DFT results

Fm-3m Ag(100) on I4/mmm BaO2(001) by r²SCAN+rVV10 with HSE06 band edges (remark: this method failed a lab check: a barrier's change between two metals on one substrate) => n-SBH 2.21 eV, p-SBH 1.65 eV
HfSi2(010) (Cmcm) on a SrY2O4(001) (Pnma) substrate by r²SCAN+rVV10 with HSE06 band edges (remark: this method failed a lab check: a barrier's change between two metals on one substrate) => n-SBH 1.62 eV, p-SBH 3.68 eV
Cu(110) (Fm-3m) on a BaMgF4(010) (Cmc21) substrate by r²SCAN+rVV10 with HSE06 band edges (remark: this method failed a lab check: a barrier's change between two metals on one substrate) => n-SBH 2.91 eV, p-SBH 6.55 eV
VH2(111) (Fm-3m) on a ZnAs2(010) (P21/c) substrate by r²SCAN+rVV10 with HSE06 band edges (remark: this method failed a lab check: a barrier's change between two metals on one substrate) => n-SBH -0.0111 eV, p-SBH 0.891 eV
C49-TiSi2 contact on GaAs(110) by r²SCAN with HSE06 band edges (remark: this method failed a lab check: a barrier's change between two contacts on one III–V crystal; this method failed a lab check: a barrier's change between two nitrides or other such compounds on Si or Ge) => n-SBH 0.373 eV, p-SBH 0.853 eV
FePd(001) (P4/mmm) on a MgO(100) (Fm-3m) substrate by r²SCAN+rVV10 with HSE06 band edges (remark: this method failed a lab check: a barrier's change between two metals on one substrate) => n-SBH 3.72 eV, p-SBH 2.97 eV
NiSi2(110) (Fm-3m) on an AlGaN2(100) (Pmc21) [wurtzite (11-20)] substrate by r²SCAN+rVV10 with HSE06 band edges (remark: this method failed a lab check: a barrier's change between two metals on one substrate) => n-SBH 1.43 eV, p-SBH 2.96 eV
film of Au(001) on β-YF3-type YF3(001) by r²SCAN+rVV10 with HSE06 band edges => n-SBH 5.22 eV